Calculated properties

We ran SevenNet-l3i5 (machine-learned potential) on the (110) surface of Co2ZnSi (space group P4/mmm) (3.8 Å film) and found that its surface energy is 1.70 J/m².
We ran r2SCAN+rVV10 on the (1 1 0) face of ZnCoRuTa (space group #216) (t_film = 16.9 Å) and found that its surface energy is 3.02 J/m².
When the (001) surface of Ti3Ga2N (space group P4132) (10.2 Å film) is calculated with PET-MAD-S 1.6 (machine-learned potential), the surface energy is 2.11 J/m².
We ran r2SCAN+SOC on the (1 1 0) face of GaPdZr2 (space group #123) (t_film = 8.5 Å) and found that its surface energy is 1.60 J/m².